First-principles data

r2SCAN gives ordered Mg0.5Zn0.5O (120) (Pna21) an ionization energy of 5.7 eV. an optimally tuned hybrid with spin-orbit coupling gives CuGaSnSe4 (I-4) a theoretical band gap of 1.5 eV. Experiment gives CuGaSnSe4 (tetragonal) a band gap of 1.42 eV. r2SCAN+rVV10 gives YTaGe (P4/nmm) (wavelength: 800, thickness: 10) a b* component in CIE L*a*b* color space of -1, a C* (CIE L*C*h) of 3, a fraction of incident solar radiation absorbed by a flat surface of 51 %, a visible light transmittance of a film 10 nm thick of 26 %, a width of the spectral range with hyperbolic behavior of 0.00 eV and a difference in reflectivity between polarization directions at a wavelength of 800 nm of 6 points. r2SCAN+rVV10 predicts that Ca8PbBi5 (I-4) has a largest site-resolved magnetic moment of 0.58 μ_B, a volume magnetization μ0M of 0.00 T and an energy of the lowest non-ferromagnetic order relative to the ferromagnetic state of -109 meV per magnetic atom. r2SCAN gives Ca4SmO(BO3)3 (Cm) a G of 42 GPa and a modulus of elasticity of 111 GPa. r2SCANh gives ordered AgIn0.5Ga0.5S2 (I-4) a theoretical band gap of 1.8 eV. HSE06 with spin-orbit coupling where it matters, averaged at 300 K, over all directions gives In4AsP3 (I-42m) a direction-averaged hole mass from HSE06 of 0.50 m_0. a fit to the RPA's screening (on r2SCAN's bands) predicts that Cd3BeSe4 (P-43m) has an inverse range of the dielectric screening of 1.20 Å⁻¹.